1. trigonal Cu1 O6 Si2 Zn1 (space group P3m1): DFT-LDA net magnetic moment 0.10 μB/atom
2. Pu2O3 (space group P-3m1): r2SCAN+SOC net magnetic moment 1.94 μB/atom
3. tetragonal Ag2 Cl4 Mn1 (space group I-4): DFT (r2SCAN) net magnetic moment 0.71 μB/atom
4. hexagonal Co1 Pd5 (space group P-6m2), biaxial ε∥ = -0.8%, (0001) plane: vdW-DF net magnetic moment 0.51 μB/atom
5. tetragonal Ga1 Ni9 Sc2 (space group P4/mmm): DFT (r2SCAN) net magnetic moment 0.17 μB/atom
6. trigonal Cr1 Mn1 O6 Ti1 (space group P312): SCAN+rVV10 (remark: not the ground state) net magnetic moment 0.56 μB/atom
7. tetragonal Fe5 Ga1 (space group P4/mmm), with the lattice vectors of Fe5Si: DFT (PBEsol) (remark: doubtful: it relaxed to a cell whose proportions differ from the given one's by over 8%) net magnetic moment 1.49 μB/atom
8. orthorhombic Cs2 Li2 O4 Rh1 (space group Immm), biaxial ε∥ = +2%, (001) plane: DFT (r2SCAN) net magnetic moment 0.11 μB/atom
9. L12 PtNi3, ε_[110] = +1.5%, uniaxial: optPBE-vdW net magnetic moment 0.60 μB/atom; vs measured: unstrained PtNi3 (Cu3Au type (L1_2), ordered, Pm-3m): saturation moment per atom = 0.38 μB (annealed, ordered; extrapolated to 0 K)
10. cubic Er3 Ga1 O1 (space group Pm-3m): sX-LDA net magnetic moment 2.01 μB/atom
11. rhombohedral Ba1 Co1 O8 Se2 (space group R-3), collinear up-up-down state: optPBE-vdW net magnetic moment 0.08 μB/atom
12. CrTe3 (space group P21/m): hybrid DFT (HSE06) net magnetic moment 0.50 μB/atom